{"formula": "indium at the Σ9 (114)[1-10] symmetric tilt grain boundary in fcc copper", "case": "1.08 nm² per solute atom", "xc": "r2SCAN", "remark": "only its sign was checked against measurements", "solute-induced change in the work of separation per solute atom in the Rice-Wang model, lowest-energy site on either fracture surface (negative = embrittling) [eV]": -0.73, "change in work of separation per area, solute in the most favourable surface site on either side of the fracture [J m⁻²]": -0.11}
{"formula": "calcium at the Σ5 (210)[001] symmetric tilt grain boundary in bcc molybdenum", "case": "0.89 nm² per solute atom", "xc": "PBEsol", "remark": "only its sign in r2SCAN was checked against measurements", "solute-induced change in the work of separation per solute atom in the Rice-Wang model, lowest-energy site on either fracture surface (negative = embrittling) [eV]": -3.31}